Computed values

rhombohedral LaNaSeTe in R-3m, no. 166 | DFT (PBEsol) | volume per atom 31.1 A^3/atom
rhombohedral PtNi2Ge4 in R-3m, no. 166 | MACE-MPA-0 (machine-learned potential) | volume per atom 15.8 A^3/atom